First-principles data

crystal; symmetry; case; functional; remark; result
h-BN; P6_3/mmc; complex of nitrogen on the boron site and carbon on the boron site, at the measured lattice, charge 0, spin 1/2, about C1 symmetry, nucleus: N with 1 N at 1.40 Å and 2 B at 1.43 to 1.47 Å, 1.4 Å from the atom with the most spin; DD-PBE0 on HSE06 geometries; -; "isotropic ¹⁴N hfcc -3.59 MHz; dipolar hyperfine coupling T of ¹⁴N (A∥ = A_iso + 2T) 2.59 MHz; C_Q(¹⁴N) 3.78 MHz; integrated spin magnetization in the atom's Voronoi volume 0.043 electrons"
orthorhombic antipolar HfO2 (space group No. 61, Pbca) containing aluminum on 12.5% of its cation sites and charge-balancing oxygen vacancies on 3.12% of its O sites; -; -2% biaxial strain relative to the polar phase's (001) plane, lowest-energy orientation for this phase, one Hf28Al4O62 SQS cell; r²SCAN+rVV10; -; "crystal volume per cation-sublattice site 31.67 Å3; half the trace of the in-plane stress tensor (tensile positive) -4.7 GPa"
short-circuited Mo(110)/wurtzite Al0.67Sc0.33N(0001)/Mo(110) capacitor; -; 8 cation planes thick, ordered alloy with zigzag chains of the rarer cation, bcc Mo strained to fit the film, single domain, with In in place of all the outermost cations at its top interface, polarized toward the top interface, planes counted from the interface that the polarization points away from; r²SCAN+rVV10; "not checked against measurements; an interface reacted"; "mean cation Bader charge q_Bader in cation plane 1 2.18 e; mean cation Bader charge q_Bader in cation plane 2 2.23 e; mean cation Bader charge q_Bader in cation plane 3 2.23 e; mean cation Bader charge q_Bader in cation plane 4 2.22 e; mean cation Bader charge q_Bader in cation plane 5 2.22 e; mean cation Bader charge q_Bader in cation plane 6 2.22 e"
hydroxylated, reconstructed SrO-terminated (001) surface of tetragonal SrTiO3, with OH bridging two Sr and lattice OH, after adsorbing 5.0 HCl per nm²; -; removal of one surface atom as SrCl2(g), surface unit cell of 1.21 nm²; rev-vdW-DF2//r²SCAN+rVV10; "not checked against measurements; a rebuilt layer, which a real surface needn't reach; an upper bound"; removal energy of the most easily removed site found, with surface species providing any ligands 3.95 eV
N2 adsorbed on a Ru(0001) slab already carrying 3.1 Me-amd per nm²; -; 1.59 nm² cell, Me-amd: N,N'-dimethylacetamidinate; rev-vdW-DF2; this method missed its lab check on clean surfaces; adsorption energy E_ads (negative = bound) -0.79 eV
amorphous indium gallium oxide with an atomic In:Ga ratio of 1:5; -; "O atom (bonded to 3 Ga; 3.82 Å from the defect) at interstitial H (charge +1; as a hydroxyl; nearest metals Ga at 2.3 Å, In at 2.4 Å, Ga at 2.5 Å, In at 2.7 Å and Ga at 2.8 Å)"; r2SCAN meta-GGA; "not checked against measurements; a learned potential made the glass; without the cell's charged background, about 0.2 eV higher per unit of positive charge; with the core hole its sign may differ"; "initial-state oxygen 1s core-electron binding energy minus its mean value in the film without defects 0.41 eV; initial-state O 1s core-level shift (CLS) from the same atom's binding energy in the pristine structure 0.09 eV"
Si2H6/a-HfO2 (6.7 F nm⁻²); -; molecular adsorption, coverage 0.84 nm⁻²; r²SCAN+rVV10; "not checked against measurements; one small patch, and a learned potential made the glass; the surface is metastable, as it has a lower form"; adsorption energy (negative if bound) -0.68 eV
beta-Ga2O3; C2/m; silicon on the oxygen site, 3-fold O site (2 tetrahedral Ga neighbors), q = 0, off-site Si configuration, n_def = 1e20 cm⁻³; HSE06 (partly with r²SCAN force constants) + T-matrix and Boltzmann transport; "the same calculation in r2SCAN missed its lab check; the longest shear waves are probably too slow"; mean phonon scattering rate at 1 THz due solely to defect-induced IFC changes 0.50 ns⁻¹
the reaction Co(CO)3(NO)* → Co(CO)3* + NO* on Co/Si-terminated CoSi(100) precovered with 13.7 Si per nm²; -; 1.17 nm² cell; rev-vdW-DF2; "this method missed its lab check on clean surfaces' barriers; an adsorbed state may be short-lived; the surface itself rearranges"; intrinsic activation energy of the surface step, from the adsorbed reactant 0.38 eV
corundum (Al2O3); -; complex of a native oxygen interstitial and hafnium on the aluminum site, charge -1, atom: Hf with 7 O at 1.98 to 2.23 Å, part of the defect; r²SCAN ΔSCF; "such values missed their lab check, which had only other elements; the frozen core may make Hf's shifts 10 to 20% too large"; "Hf 4f core-level shift with respect to Hf_Al in the +1 charge state -1.71 eV; initial-state contribution to the Hf 4f core-level shift relative to substitutional Hf on the Al site in charge state +1 -1.60 eV; Hf 4f XPS shift due to final-state effects (referenced to hafnium substituting for aluminum in the +1 charge state) -0.11 eV"
AlH2(CH3)* → AlH2* + CH3* on Al/Ru-terminated RuAl(110); -; -; RPBE//rev-vdW-DF2; "a bond is so stretched that an adsorbate may be little more than its pieces; the barrier may be far too high, as the path may not begin at the reactant's lowest pose; no saddle, as the path falls straight to the products"; ΔE_max of the proposed path vs. adsorbed reactant 1.38 eV
monoclinic ZrO2; P21/c; interstitial C, net spin 1 μB at charge +3 and 0 μB at charge +2, in a metastable form at charge +3; r²SCAN + one-dimensional multiphonon theory with HSE06 coupling; "one charge is never the lowest (negative U); other routes probably dominate; such values missed their lab check badly, and real capture can be far faster"; direct NMP electron capture cross section, 300 K, charge state +3 1.7e-23 cm²
bare rutile SnO2(110); -; ordered monolayer of the carboxylic acid C7H6O2 (R-COOH → RCOO* + H*, R = phenyl, H* on a surface anion), 2.33 molecules per nm², 1 per cell; BEEF-vdW on rev-vdW-DF2 geometries; "this kind of calculation missed its lab check; sensitive to the slab's thickness; such changes were mostly too negative"; coating-induced work function change Δφ from the vacuum level shift under flat-band conditions -2.42 eV
interstitial Rh in amorphous LaAlO3; -; net charge +2, mean of per-cell minimum-energy sites; r2SCAN meta-GGA; "this method missed its lab check; a learned potential made the glass"; d_min(Rh–X), X = any neighbouring atom 2.02 angstrom
amorphous Ga-Zn oxide (Ga:Zn = 1:2); -; "O atom (bonded to 1 Ga and 3 Zn; to 1 Ga and 2 Zn without the defect; 2.39 Å from the defect) at an O vacancy (charge +2; the missing O was bonded to 1 Ga and 3 Zn; nearest metals Ga at 1.8 Å, Zn at 2.2 Å, Zn at 2.3 Å, Zn at 2.3 Å and Zn at 3.1 Å)"; r2SCAN meta-GGA; "not checked against measurements; a learned potential made the glass; without the cell's charged background, about 0.2 eV higher per unit of positive charge; with the core hole its sign may differ"; "initial-state oxygen 1s core-electron binding energy minus its mean value in the film without defects 0.28 eV; initial-state O 1s core-level shift (CLS) from the same atom's binding energy in the pristine structure 0.89 eV"
reaction AlH(iPr-amd)* → Al(iPr-amd)* + H* on Al-terminated NiAl(100); -; iPr-amd: N,N'-diisopropylacetamidinate; harmonic transition-state theory on optB88-vdW//rev-vdW-DF2; the same calculation in rev-vdW-DF2 missed its lab check on barriers; "log10(k_f/s⁻¹) at 200 °C 0.1; log10(k_f/s⁻¹) at 300 °C 2.5; log10(k_f/s⁻¹) at 400 °C 4.3; log10(k_rev/s⁻¹) at 300 °C, per site at unit coverages 2.9"
aqueous-phase oxidation of the Ge-H bond in the Ge(GeH3)3-H cluster model of Ge by the ClO⁻ anion; -; 3 extra explicit waters, c(etchant) = 1 mol/L, oxidation in one step; ωB97M-V/SMD//B3LYP-D4; "this method missed its lab check; the change with temperature is unreliable; B3LYP-D4 and ωB97M-V disagree, so the saddle may be misplaced; only the oxidant's O transfer was searched, and its Cl transfer may be much faster; ωB97M-V's barriers for Ge and SiGe are far above those from measured etch rates"; "effective activation Gibbs energy at 80 °C (maximum rise above the lowest preceding minimum, reactants included) 117.6 kJ/mol; log10 of the Eyring rate constant per bond (s⁻¹) at 80 °C and 1 M etchant -4.5"
gas-phase dissociative ionization e⁻ + GeMe3(dmp) → GeMe3 + dmp⁺ (rearranged) + 2 e⁻; -; dmp: 3-dimethylaminopropyl; B2GP-PLYP-D3(BJ)//ωB97X-D3(BJ); not checked against measurements; E_th (thermochemical, 0 K) 8.23 eV
interstitial H near the interface of SiO2 on Si0.75Ge0.25(001) strained to Si; -; d = 0.6 Å from interface 1 into a-SiO2, bonding: 1 Si (q = +1), 1 Si (q = -1); HISS; "one site in one model; one charge is only metastable; includes a wider rearrangement of the stack; its rebonding leaves an atom further out short of a bond; the same calculation in HSE06 missed its lab check"; thermodynamic charge transition level ε(0/-1) referenced to the Si0.75Ge0.25 valence band maximum 1.27 eV
periodic bulk crystal of AlF3; R-3c; etch reaction AlF3(s) + 2 N2H4(g) → AlF3(N2H4)2(g); RPBE//r²SCAN+rVV10; only r2SCAN+rVV10 has a lab check's verdict; energy of the overall reaction per atom removed -0.30 eV
t-phase Hf0.5Zr0.5O2 (space group P42/nmc) with 6.25 cation% Sr and 6.25 cation% W; -; zero pressure, one Hf14Zr14Sr2W2O64 SQS; r²SCAN+rVV10; "not checked against measurements; the tetragonal cell is distorted, and is tetragonal only on average"; ⟨ε_∞⟩ 4.90
aqueous GaCl2(H2O)-OGa(OH)2(H2O) + HCl reaction (Ga–O cleavage, Ga2O3 cluster model); -; via initial addition of the incoming ligand to the metal, 1 M etchant as a preformed complex, 3 added explicit waters; LC-ωPBE-D3(BJ)/SMD//B3LYP-D4; "this method missed its lab check; the metal has fewer neighbors than in many solids, so may react far more easily than its film; the metal may hold too few waters; ωB97M-V's barriers on metals are below measured ones; forms with a further bridge, which can be much lower, were left out"; "effective activation Gibbs energy at 25 °C (maximum rise above the lowest preceding minimum, reactants included) 38.8 kJ/mol; log10(k_Eyring/s⁻¹) per bond at 25 °C with 1 mol/L pre-associated etchant 6.0"
AlN; P63mc; interstitial N at the threading screw (c-type) dislocation, Burgers vector [0001], line along [0001], lowest core structure found, one defect per 10.0 Å of line; r2SCAN meta-GGA; this method missed its lab check in Si; "defect–dislocation interaction energy at defect charge q = -1, with attraction counted as positive 5.01 eV; defect–dislocation interaction energy at defect charge q = +1, with attraction counted as positive 5.09 eV; defect–dislocation interaction energy at defect charge q = 0, with attraction counted as positive 4.65 eV"
interstitial La in amorphous Zr2Al2O7; -; net charge +3, mean of per-cell minimum-energy sites; r2SCAN meta-GGA; a learned potential made the glass; "QTAIM charge of La 2.20 e; M_tot 0.0 μB"